We ran ωB97M(2)//PBE0-D3(BJ) on the gas-phase reaction MoCl5 + NH3 → MoCl4(NH2) + HCl (remark: not checked against measurements) and found that its ΔH_rxn at 298 K is -19.5 kJ mol⁻¹. When the reaction SiH3SiH2SiH2* → SiH3SiH2* + SiH2* on Ru/Si-terminated CsCl-type RuSi(110) is calculated with optB88-vdW//rev-vdW-DF2 (remark: not checked against measurements; an adsorbate has partly split; a bond is so stretched that an adsorbate may be little more than its pieces), the surface reaction energy ΔE, each adsorbate in its own cell is 0.10 eV. We ran r2SCAN+rVV10 on 4H-SiC(0001), with one H on each top Si atom, after adsorbing 6.1 H per nm² (0.98 nm² supercell) (remark: a rebuilt layer, which a real surface needn't reach; on the hexagonally stacked one of this polytype's two terraces) and found that its mean QTAIM (Bader) atomic charge in the starting surface, surface C subsequently bonded to 1 added H is -2.89 e, its final-state mean Bader charge of surface carbon bonded to 1 added H is -2.20 e, its d_bb(C–Si), mean over intact back bonds, before modification, surface C bonded to 1 added H is 1.883 angstrom and its average length of the unbroken C–Si back bonds after surface modification, for surface C atoms with 1 added H attached is 1.869 angstrom. We ran rev-vdW-DF2 on the (10-10) surface of NbSi2 (P6422) (outer planes as cut: Si/Nb2/Si/Si2 at depths of 0.0/0.8/1.5/2.2 Å) (remark: not checked against measurements) and found that its surface energy γ (at mid-range chemical potentials) is 2.7 J/m2, its surface energy γ (Si-poor limit) is 2.6 J/m2 and its surface energy γ (Si-rich limit) is 2.8 J/m2.